DFT results

tetragonal ordered In₀.₇₅Al₀.₂₅Sb [I4̄2m], neutral vacant indium site (VIn), 4d site (0, 0.5, 0.25), under In-rich conditions; r2SCAN+rVV10; unrelaxed formation energy 3.46 eV